Calculated properties

tetragonal Sn2GeSiO8 [I-4] by PBEsol => cell volume per atom 10.1 Å3/atom
orthorhombic ZrW2TiSi4 [Pmm2], at p = 16 GPa by PBE => DOS within ~0.2 eV of EF 0.349 states/eV per atom
orthorhombic NbReP [Pnma], lattice parameters set to NbMnP values by PBE => DOS within ~0.4 eV of EF 0.721 states/eV per atom
cubic MgFeGa4O8 [F-43m], at p = 9 GPa by LDA => maximum spin magnetic moment on a single atom 3.403 Bohr magnetons
ZnSiN2 [P-6m2] by r²SCAN (remark: doubtful: it includes the strain energy of another functional's geometry) => heat of formation 0.42 eV/atom
tetragonal TiCoCuAg [P4mm] by LDA (remark: doubtful) => ⟨vF⟩ 2.349 10⁵ m/s
cubic ZrPb [Pm-3m], lattice parameters set to LiPb values by PBEsol => average nearest-neighbor distance ⟨dNN⟩ 3.040 Å, avg. NN distance at the Zr site (8 neighbors) 3.040 Å
orthorhombic HfNbO4 [Pmmn] by PW91 => heat of formation -2.98 eV/atom